We ran WC on a sheet of MnBiSbTe4 and found that its net magnetic moment μ is 0.71 μ_B/atom.